Simulation summary

r²SCAN on r²SCAN+rVV10 geometries gives a C atom (bonded to H and 2 C, and to Mo of the surface; C-C 1.43 to 1.47 Å, C-surface Mo 2.49 Å; one of 3 alike) of intact adsorbed SiPh(OMe)3 on bare Mo(110) slab (coverage 0.65 per nm²) a ground-state Bader charge of C of -0.26 e, a Bader charge of C with the core hole (hole charge included) of -1.23 e, a change in adsorbate Bader electron population from the ground state to the core-hole state (overestimates electron transfer) of 0.82 and a spread of initial-state C 1s binding-energy shifts over like sites (maximum minus minimum) of 0.13 eV.